{"compound": "Pd3Se4", "space_group": "No. 227", "method": "PET-OMat-S (machine-learned potential)", "V/N [A^3/atom]": 21.4}
{"compound": "La2Ir4GeSi3", "space_group": "P-4m2", "method": "PET-OMat-S (machine-learned potential)", "c44 [GPa]": 74.16, "Poisson's ratio (Voigt–Reuss–Hill average)": 0.327, "polycrystalline longitudinal sound velocity [km s⁻¹]": 4.666, "speed of sound (shear waves, polycrystal) [km s⁻¹]": 2.367, "Debye temperature derived from elastic moduli [K]": 301.0}
{"compound": "Sn2As2Se5", "space_group": "P-3m1", "method": "rev-vdW-DF2", "lowest optical phonon frequency at Γ (imaginary shown as negative) [1/cm]": 20.64}
{"compound": "TiNi2", "space_group": "No. 71", "method": "SevenNet-l3i5 (machine-learned potential)", "remark": "doubtful: it relaxed to a cell whose proportions differ from the given one's by over 8%", "bulk modulus [GPa]": 205}
{"compound": "Kr", "space_group": "No. 194", "method": "PET-OMat-S+D3(BJ) (machine-learned potential)", "V/N [A^3/atom]": 51.8}
{"compound": "LuPt2Al", "space_group": "Fm-3m", "system": "on the lattice of ScPt2Al", "method": "r2SCAN", "mean nearest-neighbour distance [Å]": 2.750, "average nearest-neighbor distance at the 8-coordinate Lu site [Å]": 2.750}
{"compound": "Cu2PtAl3", "space_group": "P4/mmm", "method": "HSE06", "calculated band gap [eV]": 0.00}
{"compound": "YSi2", "space_group": "No. 12", "method": "PBEsol", "speed of sound (shear waves, polycrystal) [km s⁻¹]": 3.764, "Debye temperature derived from elastic moduli [K]": 464.2}